First-principles data

With transition-state theory on RPBE with r2SCAN+rVV10's prefactor, we obtain for a single In adatom at a B step (with a triangular microfacet) of Cu(111) (remark: the same calculation in r2SCAN+rVV10 missed its lab check on barriers; the prefactor is assumed, and may be tenfold off) a push-out rate per path for descending the step at 25 °C of 1e+08 s⁻¹, a push-out rate per path for descending the step at 100 °C of 6.4e+08 s⁻¹, a push-out rate per path for descending the step at 250 °C of 5.1e+09 s⁻¹ and a push-out rate per path for descending the step at 400 °C of 1.6e+10 s⁻¹. Calculations on a single Ta adatom at a type-A step edge (square microfacet) of Hf(0001) with transition-state theory on RPBE with PBEsol's prefactor (remark: the same calculation in r2SCAN+rVV10 missed its lab check on barriers; functionals disagree on its spin; the slab's magnetism may be an artefact; the prefactor is assumed, and may be tenfold off) yield a push-out rate per path for descending the step at 25 °C of 30000 s⁻¹, a push-out rate per path for descending the step at 100 °C of 1e+06 s⁻¹, a push-out rate per path for descending the step at 250 °C of 5.5e+07 s⁻¹ and a push-out rate per path for descending the step at 400 °C of 5e+08 s⁻¹. With transition-state theory on PBEsol, we obtain for isolated Al(ads) at step B (triangular microfacet) of Pd(111) (remark: the same calculation in r2SCAN+rVV10 missed its lab check on barriers; the adatom is metastable, as it's lower once it enters or rearranges the surface; the program warned about an electronic state; the prefactor is assumed, and may be tenfold off; only a scale, as the barrier is under 3 kT) a push-out rate per path for descending the step at 250 °C of 3.3e+11 s⁻¹ and a push-out rate per path for descending the step at 400 °C of 5.8e+11 s⁻¹.